Crystal  Space group  Functional  Result
TaNbCrRu intermetallic  #216  r2SCAN meta-GGA  C<sub>abs</sub>/V of a small sphere in water (400–700 nm) 8.1 μm²/μm³; C<sub>abs</sub>/V of a small sphere in water (700–1350 nm) 2.2 μm²/μm³
nickel cobalt plutonium oxide (NiCoPuO<sub>6</sub>)  #163  r2SCAN+U shifted to the HSE06 gap  theoretical E<sub>onset</sub> − E<sub>g</sub> 0.10 eV; photon energy at which the direct absorption coefficient reaches 10 μm⁻¹ 2.51 eV; linear absorption coefficient (direct transitions, 589 nm) 0.00 per μm; ideal solar cell efficiency η (thickness L = 0.5 μm, direct absorption) 16.4 %
K2TlTiCl6  P-1  r2SCAN+U+rVV10  enthalpy of formation -1.89 eV atom⁻¹
La5Pb3As  P63/mcm  r2SCAN meta-GGA  La 5d PDOS at E<sub>F</sub> (states/eV/La atom) 0.20; La 4f PDOS at E<sub>F</sub> (states/eV/La atom) 0.012; Pb 6s PDOS at E<sub>F</sub> (states/eV/Pb atom) 0.003; Pb 6p PDOS at E<sub>F</sub> (states/eV/Pb atom) 0.055; As 4s PDOS at E<sub>F</sub> (states/eV/As atom) 0.001; As 4p PDOS at E<sub>F</sub> (states/eV/As atom) 0.023